Calculated properties

triclinic TiCoNi4Al4 (P1, No. 1), neutral Ti_Al (next to 2 Co and 6 Ni), vs. pure elements, 30 atoms/cell; PBEsol; defect formation energy 0.31 eV
tetragonal PtPd5Ag4 (P4/mmm, No. 123); PBEsol; minimum optical phonon frequency ω_min at the Γ point (imaginary modes negative) 38.78 1/cm
tetragonal Ba2Sr2P2O (I4/mmm, No. 139); SevenNet-l3i5 (machine-learned potential) (remark: without LO-TO splitting); highest-frequency Γ mode without LO–TO splitting 325 1/cm
2H-tungsten(IV) telluride, Y_W, 1 of 8 replaced; PBEsol (remark: doubtful); total magnetization of the cell 0.000 Bohr magnetons; highest spin moment of any atom 0.000 Bohr magnetons